Compound  Space group  Method  Bulk modulus [GPa]
Ca₁₀F₁₆Se₃  Pmm2, orthorhombic  r²SCAN  73
ordered Mg₀.₂₅Zn₀.₇₅O  Pmn2₁, orthorhombic  r²SCAN  143
Ba₃Ge₄Si₂  P31m, trigonal  r²SCAN  49
KMoO₃  Pm3̄m, cubic  r²SCAN  209
Cs4Te3SeS2  P1  r²SCAN+rVV10  16
CaO₆SiTe  P312, trigonal  r²SCAN  129
SbSe₃Y  Pnma, orthorhombic  r²SCAN  39
Sb3Se4  C2/m  r²SCAN+rVV10  31